Simulation summary

In$_{2}$AlScO$_{6}$ [R3, #146], +1.2% biaxial strain in the (10-10) plane by r²SCAN (remark: doubtful) => orientationally averaged effective hole mass (harmonic average) 2.796 m0
Si$_{2}$CN$_{4}$ [Aea2, #41] by GFN1-xTB (tight binding) (remark: doubtful) => orientationally averaged effective hole mass (harmonic average) 2.671 m0
InSc$_{2}$YN$_{4}$ [I4/mmm, #139], -1.6% uniaxial strain along [110] by PBEsol (remark: doubtful) => orientationally averaged effective hole mass (harmonic average) 0.420 m0
alpha-silicon nitride, +2.4% biaxial strain in the (0001) plane by vdW-DF-cx => orientationally averaged effective hole mass (harmonic average) 1.264 m0
CdCo2O4 [Pmmn] by r²SCAN+rVV10 (remark: doubtful) => orientationally averaged effective hole mass (harmonic average) 3.438 m0
LuCsC$_{2}$O$_{6}$ [C2/c, #15], at 10 GPa by MS2 (remark: doubtful) => orientationally averaged effective hole mass (harmonic average) 3.118 m0
Al$_{3}$PAsSb [Imm2, #44] by r²SCAN => orientationally averaged effective hole mass (harmonic average) 0.272 m0
LuYSi$_{2}$O$_{7}$ [C2/m, #12] by WC (remark: doubtful) => orientationally averaged effective hole mass (harmonic average) 2.774 m0
Na3YF6 [Fm-3m] by PBEsol (remark: doubtful) => orientationally averaged effective hole mass (harmonic average) 4.584 m0
ZnSiN$_{2}$ (zinc silicon nitride) [R$\bar{3}$m, #166] by PBE+D3(BJ) => orientationally averaged effective hole mass (harmonic average) 0.681 m0
ordered InCl$_{0.5}$Br$_{0.5}$, free-standing 2D crystal, +1% biaxial strain in its plane by PBE => orientationally averaged effective hole mass (harmonic average) 0.439 m0, strain energy -0.025 meV/atom, mean in-plane 2D stress (positive = tensile) 0.187 N/m
InAl$_{2}$Sc$_{3}$Y$_{2}$N$_{8}$ [Pmm2, #25] by PBE => orientationally averaged effective hole mass (harmonic average) 0.436 m0
Mo$_{3}$CrO$_{12}$ [Pm, #6] by PBE => orientationally averaged effective hole mass (harmonic average) 1.803 m0
SnGa$_{2}$Cd$_{3}$O$_{8}$ [Cm, #8], -1% biaxial strain in the (100) plane by PBE (remark: doubtful) => orientationally averaged effective hole mass (harmonic average) 1.457 m0
AuCa$_{2}$N [Fm$\bar{3}$m, #225] by r²SCAN => orientationally averaged effective hole mass (harmonic average) 0.255 m0
LaCuOS (lanthanum copper oxysulfide) [P4/nmm, #129] by r²SCAN => orientationally averaged effective hole mass (harmonic average) 0.880 m0